DFT results

Formula & Space group & System & Method & Remark & Substitution energy E_sub [eV] \\
\hline
rhombohedral SnPt3Ca2 & R-3m & Pd-for-Pt substitution (Pd(Pt)), 1 in 12 & HSE06 & doubtful: it includes the strain energy of another functional's geometry & 0.20 \\
Rb2NbF6 & P-3m1 & O substituting for F, 1 in 18 & PBEsol & doubtful: it relaxed to a cell whose proportions differ from the given one's by over 8% & -0.53 \\
monoclinic Al5GaAs5Sb & Pm & Se-for-As substitution (Se(As)) (site 5 of 5), 1 in 20 & r2SCAN & - & 0.69 \\
tetragonal HfCaLi2F8 & I-4 & O-for-F substitution (O(F)) (next to 1 Hf and 1 Li), 1 in 32 & HSE06 & - & 3.91 \\
rhombohedral Zr3Y5N8 & R-3m & Ta-for-Zr substitution (Ta(Zr)), 1 in 6 & r2SCAN & - & 1.86 \\
trigonal AlGa2Ni3 & P-3m1 & Si-for-Ga substitution (Si(Ga)), 1 in 12 & AM05 & doubtful: it includes the strain energy of another functional's geometry & -0.39 \\
orthorhombic P4N6O & Pnnm & As-for-P substitution (As(P)) (next to 4 N), 1 in 16 & LDA & doubtful: it includes the strain energy of another functional's geometry & 3.33 \\
trigonal Sn3Br2I4 & P-3m1 & In-for-Sn substitution (In(Sn)) (next to 3 Br and 3 I), 1 in 12 & TM & doubtful: it includes the strain energy of another functional's geometry & 0.52 \\
monoclinic Al5Ga2InP8 & Pm & B-for-Al substitution (B(Al)) (site 3 of 5), 1 in 10 & SevenNet-0 (machine-learned potential) & - & 1.89 \\
tetragonal ZnHgSe2 & P-4m2 & Cl-for-Se substitution (Cl(Se)), 1 in 16 & r²SCAN+D4 & doubtful: it includes the strain energy of another functional's geometry & 0.22 \\
monoclinic Ti8C3N4 & C2/m & Si-for-C substitution (Si(C)) (site 2 of 2), 1 in 6 & r2SCAN & - & 4.48 \\
trigonal Al5InN5As & P3m1 & Pb-for-In substitution (Pb(In)), 1 in 4 & r2SCAN & - & 1.20 \\
Mg4CuIn & C2/c & Sn substituting for Mg (13-fold site), 1 in 16 & MS1 & doubtful: it includes the strain energy of another functional's geometry & 0.08 \\
InAl2P3 & P3m1 & Ge substituting for Al (site 4 of 4), 1 in 16 & WC & doubtful: it includes the strain energy of another functional's geometry & 1.69 \\
monoclinic Li3Cs2Br5 & C2/m & Se-for-Br substitution (Se(Br)) (4-fold site), 1 in 15 & PBEsol & - & 2.79 \\
Bi2Si3O9 & P63/m & Re substituting for Si, 1 in 6 & HSE06 & doubtful: two programs disagree under PBEsol & 6.98 \\
monoclinic Ti3B4 & C2/m & In-for-Ti substitution (In(Ti)) (7-fold site), 1 in 15 & r2SCAN & - & 3.69 \\
rhombohedral Y2CS & R-3m & P-for-C substitution (P(C)), 1 in 7 & LDA & doubtful: it includes the strain energy of another functional's geometry & -2.47 \\
rhombohedral Al3Ga4P7 & R3 & Ge-for-P substitution (Ge(P)) (site 3 of 3), 1 in 21 & LDA & doubtful: it includes the strain energy of another functional's geometry & 1.71 \\
rhombohedral Ga3In4P6As & R3m & Ge-for-Ga substitution (Ge(Ga)) (site 1 of 3), 1 in 9 & PET-MAD-S 1.6 (machine-learned potential) & - & 1.25 \\
cubic Mn & Fm-3m & Zn substitutional (Zn(Mn)), 1 in 27 & r2SCAN & - & 0.31 \\
HfTaSe2Te2 & P2/m & Bi substituting for Hf, 1 in 4 & BEEF-vdW & doubtful: it includes the strain energy of another functional's geometry & 3.05 \\
trigonal MnTi6P2 & P31m & vanadium-for-Ti substitution (12-fold site), 1 in 18 & PET-OMAD-S (machine-learned potential) & - & 0.08 \\
tetragonal BiAg3Se4 & I-42m & Mg-for-Ag substitution (Mg(Ag)) (site 1 of 2), 1 in 12 & r²SCAN+SOC & doubtful: it includes the strain energy of another functional's geometry & -2.58 \\
hexagonal GaInSTe & P-6m2 & I-for-Te substitution (I(Te)), 1 in 8 & HSE06+D3(BJ) & doubtful: it includes the strain energy of another functional's geometry & 0.25 \\
C-type Lu2Si2O7 & - & Ta-for-Lu substitution (Ta(Lu)), 1 in 6 & BLYP & doubtful: it includes the strain energy of another functional's geometry & 5.60 \\
wolframite TaInO4 & - & Co-for-Ta substitution (Co(Ta)), 1 in 4 & PBEsol & - & 9.01 \\
L12 SnPt3 & Pm-3m & Pb-for-Sn substitution (Pb(Sn)), 1 in 8 & r²SCAN+rVV10 & - & 1.14 \\
rhombohedral BiMoF6 & R-3 & Pb-for-Bi substitution (Pb(Bi)), 1 in 4 & mBEEF & doubtful: it includes the strain energy of another functional's geometry & -0.46 \\
monoclinic In4P2AsSb & Cm & S-for-As substitution (S(As)) (site 2 of 2), 1 in 4 & r2SCAN & - & 0.03 \\
trigonal In3Rh2La3 & P31m & Cd-for-In substitution (Cd(In)), 1 in 9 & rev-vdW-DF2 & doubtful: it includes the strain energy of another functional's geometry & 0.25 \\
hexagonal Nb4GeC2Sb & P-6m2 & Ga-for-Ge substitution (Ga(Ge)), 1 in 4 & r2SCAN & - & 0.17 \\